| crystal | space group | case | theory | remark | result | observed |
|---|---|---|---|---|---|---|
| SnSi5C6 | R3 | uniaxial strain ∥ [0001]: -3% | r²SCAN | - | hole mass (harmonic mean over directions) 0.705 m_e; energy relative to the unstrained cell 16.36 meV/atom; uniaxial stress, positive in tension -15.70 GPa | - |
| SbGaBr6 | R-3 | - | LDA | - | hole mass (harmonic mean over directions) 1.070 m_e | - |
| lutetium tantalum selenide LuTaSe4 | P2/c | +1.8% [001]/[010] shear strain | PBEsol | - | hole mass (harmonic mean over directions) 0.278 m_e; energy relative to the unstrained cell 0.434 meV/atom; shear stress 0.354 GPa | - |
| C14H8Se2 | P2_1/c | (100) plane strained biaxially by -1% | r2SCAN+rVV10 | - | hole mass (harmonic mean over directions) 3.634 m_e | - |
| CdTlN3O6 | R3 | - | vdW-DF-cx | - | hole mass (harmonic mean over directions) 1.528 m_e | - |
| GeS2 | P3_121 | - | r²SCAN | - | hole mass (harmonic mean over directions) 1.206 m_e; shear modulus (Hill average) 16.45 GPa; Young's modulus (Hill average) 42.12 GPa; elastic constant C11 46.95 GPa; elastic constant C12 24.34 GPa | GeS2 (amorphous): shear modulus 8.9 GPa, Young's modulus 20 GPa |
| tin sulfide SnS2 | Fd-3m | pressure: 2 GPa | r²SCAN | - | hole mass (harmonic mean over directions) 0.791 m_e | - |
| titanium gallium fluoride TiGa2F8 | C2/m | - | PBEsol | - | hole mass (harmonic mean over directions) 1.121 m_e | - |
| Ag4SF2 | I4/mmm | - | HLE17 | - | hole mass (harmonic mean over directions) 1.119 m_e | - |
| silver tantalum oxide AgTaO3 | C2/m | pressure: 6 GPa | r2SCAN-L | doubtful | hole mass (harmonic mean over directions) 1.679 m_e | - |
| InAlPAs | Pmm2 | pressure: 6 GPa | AM05 | - | hole mass (harmonic mean over directions) 0.223 m_e | - |
| SnPb2TeO4Br2 | Amm2 | - | r2SCAN+SOC | - | hole mass (harmonic mean over directions) 1.130 m_e | - |
| high-pressure clinoenstatite (MgSiO3) | - | - | TASK | doubtful | hole mass (harmonic mean over directions) 2.758 m_e | - |
| Ge2H6O2Te | Cmcm | - | HSE06+D3 | doubtful | hole mass (harmonic mean over directions) 2.635 m_e | - |
| C12H10Cl2HgN2O4 | P-1 | pressure: 1 GPa | HSE06+D3 | doubtful | hole mass (harmonic mean over directions) 2.061 m_e | - |
| ordered Hf0.125Ti0.875O2 | P1 | uniaxial [001] strain of +2%, laterally clamped | r²SCAN | - | hole mass (harmonic mean over directions) 1.581 m_e; energy relative to the unstrained cell 3.778 meV/atom; uniaxial stress, positive in tension 5.997 GPa | - |
| paraelectric BaAl2O4 | - | (0001) plane strained biaxially by -1.2% | HSE06 | doubtful | hole mass (harmonic mean over directions) 2.038 m_e | - |
| ZnInSbTe | R3m | - | r²SCAN | - | hole mass (harmonic mean over directions) 0.114 m_e | - |
| CClN | Pmmn | at 4.5 GPa | PBEsol+D3(BJ) | - | hole mass (harmonic mean over directions) 1.654 m_e | - |
| Li4HF3 | Pm-3m | uniaxial strain ∥ [111]: -1.5% | rSCAN | - | hole mass (harmonic mean over directions) 2.126 m_e | - |
| C6H6BrN | P21/m | at 3 GPa | HSE06+D3(BJ) | doubtful | hole mass (harmonic mean over directions) 3.034 m_e | - |
| Ba2SrMgTe4 | P2/m | - | PBEsol | - | hole mass (harmonic mean over directions) 0.313 m_e; shear modulus (Hill average) 18.57 GPa; Young's modulus (Hill average) 47.55 GPa; Poisson's ratio (Hill average) 0.280; longitudinal speed of sound in a polycrystal 3.441 km/s | - |
| Cs2NiBrCl5 | I4mm | (001) plane strained biaxially by +2.4% | MS0 | doubtful | hole mass (harmonic mean over directions) 2.182 m_e | - |
| indium oxide In2O3 | C2/m | (001) plane strained biaxially by +3% | PBEsol | doubtful | hole mass (harmonic mean over directions) 2.563 m_e | - |